| Compound | Space group | Functional | Remark | First plasmon energy Ep (best-conducting or mean polarisation) [eV] |
|---|---|---|---|---|
| K2Cu3Se3 | Cmc21 | r2SCAN+rVV10, for the best-conducting or the mean polarisation | - | 1.75 |
| LiPo4Te3 | Pm-3m | r2SCAN, for the best-conducting or the mean polarisation | - | 4.37 |
| La2AlI3 | P-6m2 | r2SCAN, for the best-conducting or the mean polarisation | above a zero of ε1 at 0.54 eV that is too damped to count | 14.35 |
| rock-salt yttrium monotelluride | Fm-3m | r2SCAN+rVV10, for the best-conducting or the mean polarisation | above a zero of ε1 at 2.34 eV that is too damped to count | 16.10 |
| RuAl6Ge2 | P-62m | r2SCAN, for the best-conducting or the mean polarisation | above a zero of ε1 at 1.24 eV that is too damped to count | 17.54 |
| Sr2TiTaO6 | I4/m | r2SCAN, for the best-conducting or the mean polarisation | - | 1.65 |
| Cs2Au3 | Immm | r2SCAN, for the best-conducting or the mean polarisation | - | 1.59 |
| Cs8Sb | I4/m | r2SCAN, for the best-conducting or the mean polarisation | - | 2.05 |
| SrLaC4 | P2/c | r2SCAN, for the best-conducting or the mean polarisation | - | 2.02 |
| Sn4As2Te | R-3m | r2SCAN, for the best-conducting or the mean polarisation | above a zero of ε1 at 0.35 eV that is too damped to count | 15.21 |
| Sc17Ti18N36 | C2/m | r2SCAN, for the best-conducting or the mean polarisation | - | 1.84 |
| In2TaW3O12 | Pn-3m | r2SCAN+rVV10, for the best-conducting or the mean polarisation | above a zero of ε1 at 1.74 eV that is too damped to count | 6.91 |